Crystal; Symmetry; Case; Method; Remark; Calculated band-gap energy [eV]; lab value
Rh3W2Zn (110) surface; P4/mmm, #123; 5.9 Å film; r2SCAN+SOC; -; 0.00; -
Br2Zr (10-11) surface; R-3, #148; 14.5 Å film; DFT-HSE06; doubtful: the cells may differ in a second way, such as a distortion that only some of them made, so their differences needn't come from the stated change; 0.72; -
C2PSnTi4 (11-20) surface; P-6m2, #187; 4.7 Å film; DFT-HSE06; -; 0.00; -
AlBaSi2Zn (100) surface; I-4m2, #119; 4.4 Å film; PBEsol+D3(BJ); -; 0.00; -
Au2Ag2Ga; C2/c; -; v2-sregTM; -; 0.00; -
MnRh5In4; P4/mmm; (101) surface, 12.4 Å film; DFT-r2SCAN; -; 0.00; -
La3Cu4P4O2; I4/mmm; (101) surface, 11.8 Å film; DFT-PBEsol; -; 0.00; -
IrPdSi2 (010) surface; Pmc21, #26; 6.1 Å film; DFT-HSE06; -; 0.00; -
Al5Cu4Rh (101) surface; P4/m, #83; 10.9 Å film; DFT-r2SCAN; -; 0.00; -
AuCsSe2Te; C2/c, #15; -; PBEsol+D3; -; 1.16; -
cubic Ca3Cl3P; -; -; mBEEF; -; 2.57; -
chalcopyrite ZnGeP2; I-42d; -; DFT-HSE06; -; 1.93; band gap 2.1 eV (single crystal, 300 K)
Sr2Ir; -; (110) film, about 8 Å thick; DFT-HSE06; -; 0.00; -
Mn3NiTa2; R-3m, #166; -; HSE12; -; 0.00; -
PdRh5 (110) surface; P4/mmm, #123; 7.6 Å film; HSE12s; -; 0.00; -
AgCu3Ru2; Pm, #6; -; HSEsol; -; 0.00; -
MoRu2Al; -; (110) film, about 8 Å thick; DFT-HSE06; -; 0.00; -
CdHg4Se4Te; I-4m2, #119; -; SCAN+rVV10; -; 0.00; -
In2TeS; R3m; sheet, 3 layers; HSE06+D3; -; 0.94; -
AgPSe; Pnma, #62; -; DFT-HSE06; -; 0.00; -
LiNaTe2Zn (11-20) surface; P3m1, #156; 6.6 Å film; DFT (LDA); -; 1.73; -
Co2NiRu2Si10 (110) surface; C2/m, #12; 9.1 Å film; rMS-RPBEl; -; 0.00; -
Nb2RhAu2; Immm; (001) surface, 14.3 Å film; DFT-HSE06; -; 0.00; -
AlTaTi (10-10) surface; P63/mmc, #194; 11.8 Å film; DFT-HSE06; -; 0.00; -
CuIn3La3Rh2 (10-10) surface; P-62m, #189; 6.5 Å film; DFT-HSE06; -; 0.00; -
Ni2AuIn2; P4/mbm; (100) surface, 3.4 Å film; DFT-HSE06; -; 0.00; -
GeBiSbTe4; P21/m; -; DFT-HSE06; -; 0.77; GeBiSbTe4 (trigonal, R-3m): band gap 0.2 eV
MoTa2W; P4mm, #99; -; DFT-r2SCAN; -; 0.00; -
CsCl-type CdLu; Pm-3m, #221; -; DFT-HSE06; -; 0.00; -
Au4GeZn (010) surface; Fddd, #70; 8.9 Å film; vdW-DF2; -; 0.00; -
AlN2Sc (110) surface; P4/nmm, #129; 10.8 Å film; DFT-r2SCAN; -; 1.21; -
Mg3HgO2S2; C2; -; r2SCANh; -; 2.25; -